First-principles data

compound & symmetry & theory & mean interlayer spacing ⟨d⟩ [angstrom] \\
\hline
WMo3S8 & Cm & r2SCAN+D3(BJ) & 6.146 \\